Computed values

Compound; Space group; Case; Method; Remark; A_iso(¹⁷⁷Hf) [MHz]; Dipolar ¹⁷⁷Hf hyperfine coupling constant T (A∥ = a_iso + 2T) [MHz]
o-HfO2; No. 29; (Mg_Hf–C_O) defect complex, charge +1, spin 1/2, on the O site with 3 Hf at a mean 2.10 Å, about C1 symmetry, nucleus: Hf with 7 O at 2.10 to 2.29 Å, 2.99 Å from the atom with the most spin; HSE; "the electron may be partly the host's own; the isotropic part lacks core polarization"; 36.9; 1.94